| compound | system | method | remark | result |
|---|---|---|---|---|
| oxygen vacancy near the GeO2/Ge(001) interface | interface 2, depth 2.5 Å into a-GeO2, 2 germanium neighbors | HSE06 hybrid DFT | one site in one model; one charge is only metastable; this method missed its lab check | transition level above valence band of Ge (0/-1) 1.19 eV; transition level below conduction band of Ge (0/-1) -0.52 eV; transition level above valence band of amorphous GeO2 (0/-1) 4.43 eV; transition level below conduction band of amorphous GeO2 (0/-1) 0.75 eV |
| a Ge dangling bond (backed by two Ge and one O) near the interface of HfO2 on Ge(001) | 0.3 Å into the Ge from interface 2, the lower (001) face of Ge against HfO2 | HSE06 hybrid DFT | one site in one model; one charge is only metastable; this method failed its lab check on Si and SiC | transition level above valence band of Ge (+1/0) -0.26 eV; transition level below conduction band of Ge (+1/0) 0.92 eV; transition level above valence band of amorphous HfO2 (+1/0) 1.53 eV; transition level below conduction band of amorphous HfO2 (+1/0) 4.02 eV |
| dangling bond of Ge3≡Ge• type near the Ge(001)/SiO2 interface | located in Ge, interface 1 at a distance of 0.7 Å | HISS | one site in one model; one charge is only metastable; the same calculation in HSE06 failed its lab check on Si and SiC | transition level above valence band of Ge (+1/0) -0.33 eV |
| oxygen vacancy near the Al2O3/Ge(001) interface | 3.4 Å into amorphous Al2O3 from interface 2, the lower (001) face of Ge against Al2O3, site bonded to 3 Al | r2SCAN meta-GGA | one site in one model; one charge is only metastable; a nearby site is lower; a lower state of another sort isn't counted; includes a wider rearrangement of the stack; not converged with the cell's size; a lower structure may be missing; the same calculation in HSE06 missed its lab check | transition level above valence band of Ge (+2/+1) 0.84 eV; transition level above valence band of Ge (+2/0) 0.75 eV |